Crystal & System & Theory & Remark & Result \\
\hline
pair of neutral Br and Sb atoms in vacuum & lowest-energy electronic solution found, head-on encounter, energy as E$_{CM}$ & scalar-relativistic CCSD(T) & not checked against measurements & turning-point distance for a collision energy of 1000 eV 0.678 Å; turning-point distance for a collision energy of 3000 eV 0.4767 Å \\
an isolated pair of neutral Mg and Sr atoms & lowest electronic state found, head-on collision, by centre-of-mass energy & scalar-relativistic MP2 & not checked against measurements; less sure, as one determinant describes the pair poorly & turning-point distance for a collision energy of 10 eV 1.761 Å; turning-point distance for a collision energy of 30 eV 1.360 Å \\
isolated neutral Cl–Cl atom pair & lowest-energy electronic solution found, head-on encounter, energy as E$_{CM}$ & scalar-relativistic PBE0 & not checked against measurements & turning-point distance for a collision energy of 1000 eV 0.4397 Å; turning-point distance for a collision energy of 3000 eV 0.2782 Å \\
pair of neutral Ar and Ga atoms in vacuum & lowest-energy electronic solution found, head-on encounter, energy as E$_{CM}$ & scalar-relativistic LDA & not checked against measurements & turning-point distance for a collision energy of 1000 eV 0.512 Å; turning-point distance for a collision energy of 3000 eV 0.3403 Å \\
pair of neutral Ne and Cs atoms in vacuum & lowest-energy electronic solution found, head-on encounter, energy as E$_{CM}$ & scalar-relativistic r2SCAN & not checked against measurements; the basis may hold a barely bound electron too tightly & turning-point distance for a collision energy of 3000 eV 0.339 Å \\
pair of neutral Cl and Tl atoms in vacuum & lowest-energy electronic solution found, head-on encounter, energy as E$_{CM}$ & scalar-relativistic LDA & not checked against measurements; lacks spin-orbit coupling, which matters here & turning-point distance for a collision energy of 1 eV 1.786 Å; turning-point distance for a collision energy of 3 eV 1.724 Å; turning-point distance for a collision energy of 10 eV 1.582 Å; turning-point distance for a collision energy of 30 eV 1.375 Å; turning-point distance for a collision energy of 100 eV 1.099 Å \\
pair of neutral Ar and Cd atoms in vacuum & lowest-energy electronic solution found, head-on encounter, energy as E$_{CM}$ & scalar-relativistic Hartree-Fock & not checked against measurements & turning-point distance for a collision energy of 1 eV 2.572 Å; turning-point distance for a collision energy of 3 eV 2.135 Å; turning-point distance for a collision energy of 10 eV 1.734 Å; turning-point distance for a collision energy of 30 eV 1.411 Å; turning-point distance for a collision energy of 100 eV 1.076 Å; turning-point distance for a collision energy of 300 eV 0.819 Å \\
pair of neutral Ti and La atoms in vacuum & lowest-energy electronic solution found, head-on encounter, energy as E$_{CM}$ & scalar-relativistic MP2 & not checked against measurements; less sure, as one determinant describes the pair poorly; far from CCSD(T), as second order isn't enough & turning-point distance for a collision energy of 3 eV 1.763 Å \\
pair of neutral Ge and Sn atoms in vacuum & lowest-energy electronic solution found, head-on encounter, energy as E$_{CM}$ & scalar-relativistic r2SCAN & not checked against measurements & turning-point distance for a collision energy of 1000 eV 0.647 Å; turning-point distance for a collision energy of 3000 eV 0.4626 Å \\
pair of neutral Sr and Ag atoms in vacuum & lowest-energy electronic solution found, head-on encounter, energy as E$_{CM}$ & scalar-relativistic PBE0 & not checked against measurements & turning-point distance for a collision energy of 1000 eV 0.677 Å; turning-point distance for a collision energy of 3000 eV 0.4775 Å \\
pair of neutral Li and Be atoms in vacuum & lowest-energy electronic solution found, head-on encounter, energy as E$_{CM}$ & scalar-relativistic CCSD(T) & not checked against measurements & turning-point distance for a collision energy of 1000 eV 0.105 Å \\
pair of neutral Br and Kr atoms in vacuum & lowest-energy electronic solution found, head-on encounter, energy as E$_{CM}$ & scalar-relativistic ωB97M-V & not checked against measurements & turning-point distance for a collision energy of 1000 eV 0.620 Å; turning-point distance for a collision energy of 3000 eV 0.4349 Å \\